Computed values

Within WC, CoMo5Ta6 (001) in Immm, orthorhombic (20.2 Å thin film) (remark: doubtful: it includes the strain energy of another functional's geometry) is found to have a surface energy γ of 3.20 J m⁻².
The (001) surface of Sc2InN3 in Cmcm (9.1 Å film) was studied in PET-OMAD-S+D3(BJ) (machine-learned potential), where its surface energy γ equals 1.68 J m⁻².
delafossite copper gallium oxide (10-10) (5.1 Å thin film) was studied in DFT (r2SCAN), where its surface energy γ equals 1.47 J m⁻².
The (100) surface of AlZrTaO6 in P42nm (9.3 Å film) was studied in DFT (r2SCAN), where its surface energy γ equals 1.34 J m⁻².
Within DFT (r2SCAN), Ag3Mg4Pd2 (10-10) in P-3m1, trigonal (11.7 Å thin film) is found to have a surface energy γ of 1.20 J m⁻².
Hf2S3 (010) in C2/m, monoclinic (10.6 Å thin film) was studied in hybrid DFT (HSE06) (remark: doubtful: it includes the strain energy of another functional's geometry), where its surface energy γ equals 0.71 J m⁻².
Within PET-OMAD-S (machine-learned potential), BaGaIn2 (010) in Amm2, orthorhombic (5.0 Å thin film) is found to have a surface energy γ of 0.44 J m⁻².
Within vdW-DF3-opt1, GaLaPd2 (10-10) in P63/mmc, hexagonal (7.6 Å thin film) (remark: doubtful: it includes the strain energy of another functional's geometry) is found to have a surface energy γ of 1.57 J m⁻².
Within DFT (LDA), CuInY4 (010) in P21/m, monoclinic (3.5 Å thin film) (remark: doubtful: it includes the strain energy of another functional's geometry) is found to have a surface energy γ of 1.40 J m⁻².
Within DFT (r2SCAN), NbTi8 (110) in I4/mmm, tetragonal (6.1 Å thin film) is found to have a surface energy γ of 1.78 J m⁻².
Within DFT-PBEsol, the (100) surface of Sr4Sb2O in I4mm (7.4 Å film) is found to have a surface energy γ of 0.81 J m⁻².
RbSTl (110) in C2/m, monoclinic (16.8 Å thin film) was studied in MS1 (remark: doubtful: it includes the strain energy of another functional's geometry), where its surface energy γ equals 0.15 J m⁻².
The (110) surface of AuCu2Zn in Pmm2 (10.8 Å film) was studied in MACE-MPA-0 (machine-learned potential), where its surface energy γ equals 0.84 J m⁻².
The (11-20) surface of SrAuAs in P63/mmc (8.9 Å film) was studied in DFT-PBEsol, where its surface energy γ equals 0.87 J m⁻².
Al2O7Si2 (010) in P21/c, monoclinic (9.3 Å thin film) was studied in MS0 (remark: doubtful: it includes the strain energy of another functional's geometry), where its surface energy γ equals 1.16 J m⁻².
Within hybrid DFT (HSE06), the (001) surface of Ti5C4O in Immm (22.8 Å film) (remark: doubtful: it includes the strain energy of another functional's geometry) is found to have a surface energy γ of 3.66 J m⁻².
Within DFT (r2SCAN), the (010) surface of Y4ZnGa3 in Imm2 (10.7 Å film) is found to have a surface energy γ of 1.37 J m⁻².
AgZnZr4 (110) in P4/mmm, tetragonal (4.6 Å thin film) was studied in MACE-MPA-0 (machine-learned potential), where its surface energy γ equals 1.43 J m⁻².
Within SevenNet-l3i5 (machine-learned potential), the (10-10) surface of Ba2Ag in P-3m1 (4.1 Å film) is found to have a surface energy γ of 0.29 J m⁻².
Within DFT (r2SCAN), Al4CuPdSc2 (110) in Amm2, orthorhombic (8.8 Å thin film) is found to have a surface energy γ of 1.96 J m⁻².
Within DFT-PBEsol, the (11-20) surface of RbK2Bi in P-6m2 (15.4 Å film) is found to have a surface energy γ of 0.25 J m⁻².
The (010) surface of BeGeN2 in Pna21 (5.9 Å film) was studied in hybrid DFT (HSE06), where its surface energy γ equals 2.06 J m⁻².
Within hybrid DFT (HSE06), a (110) slab of magnesium tin nitride (MgSnN2) in I-42d, tetragonal (6.8 Å thin film) is found to have a surface energy γ of 1.76 J m⁻².
Within r2SCAN+SOC, the (110) surface of Nb5W4 in I4/mmm (13.7 Å film) (remark: doubtful: it includes the strain energy of another functional's geometry) is found to have a surface energy γ of 2.69 J m⁻².
A (11-20) slab of chromium aluminum carbide (Cr2AlC) in R3m, rhombohedral (4.2 Å thin film) was studied in DFT (r2SCAN) (remark: doubtful), where its surface energy γ equals 2.45 J m⁻².
Within DFT (r2SCAN), the (100) surface of NbCoP in Pnma (9.1 Å film) is found to have a surface energy γ of 2.79 J m⁻².
Within MACE-MPA-0 (machine-learned potential), Au2SbSn (11-20) in R3m, rhombohedral (6.2 Å thin film) is found to have a surface energy γ of 0.39 J m⁻².
AgAu2InMg2Y3 (110) in Amm2, orthorhombic (3.8 Å thin film) was studied in DFT (r2SCAN), where its surface energy γ equals 1.27 J m⁻².
B2V3 (101) in P4/mbm, tetragonal (9.2 Å thin film) was studied in PET-MAD-S 1.6 (machine-learned potential), where its surface energy γ equals 4.11 J m⁻².
HgPb2Sr4 (11-20) in R-3m, rhombohedral (8.5 Å thin film) was studied in DFT-PBEsol, where its surface energy γ equals 0.57 J m⁻².
Within rev-vdW-DF2, Mo10Ta (110) in C2/m, monoclinic (8.3 Å thin film) (remark: doubtful: it includes the strain energy of another functional's geometry) is found to have a surface energy γ of 3.46 J m⁻².
Al5Ru6Ti (010) in Cmmm, orthorhombic (6.3 Å thin film) was studied in optPBE-vdW (remark: doubtful: it includes the strain energy of another functional's geometry), where its surface energy γ equals 2.28 J m⁻².